Compound; Space group; Case; Functional; Remark; Result
Y3GaN4; P3m1; -; HSE06@PBE; -; calculated min. direct gap 2.054 eV
ordered Mo0.5W0.5O3; Amm2; +0.8% biaxial strain in the (001) plane; r2SCAN; doubtful; harmonic mean of the directional hole effective masses 1.620 m0
ordered WS0.5Se1.5; -; freestanding sheet, +1% uniaxial strain in its plane, at right angles to a shortest lattice vector; SCAN; -; "harmonic mean of the directional hole effective masses 0.387 m0; strain energy E_s 1.188 meV per atom; σ_2D (uniaxial, tensile positive) 1.285 N/m"
Ga4InAuSe8; F-43m; -; PBEsol; -; cell volume per atom 23 Å³ per atom
TaWSi4; Cmmm; -2.25% uniaxial strain along [001]; PBEsol; -; calculated bandgap energy 0.0 eV
LaTe3; Cmcm; -1% uniaxial strain along [010]; PBE+D3(BJ); -; "density of states within about 0.2 eV of the Fermi energy 0.258 states/eV per atom; strain energy E_s 0.586 meV per atom; uniaxial stress σ (positive in tension) -0.565 GPa"
B4PN3; P-43m; -; GFN1-xTB (tight binding); -; cell volume per atom 7 Å³ per atom
Cu2Sr2SiGe; Pmm2; +1% biaxial strain in the (001) plane; PBEsol; -; "density of states within about 0.2 eV of the Fermi energy 0.554 states/eV per atom; strain energy E_s 0.844 meV per atom; avg. in-plane stress (+ = tension) 0.791 GPa"